Calculated properties

With LAK on r²SCAN geometries, we obtain for an O atom (bonded to 1 In, 2 Ga and 1 Zn; 3.53 Å from the defect) at interstitial H (charge +1; as a hydroxyl; nearest metals In at 2.5 Å, In at 2.7 Å, Ga at 2.7 Å, Ga at 2.9 Å and In at 3.1 Å) in InGaZnO4 in the amorphous state (remark: such values missed their lab check; a learned potential made the glass) a quadrupole coupling C_Q of ¹⁷O of -2.20 MHz.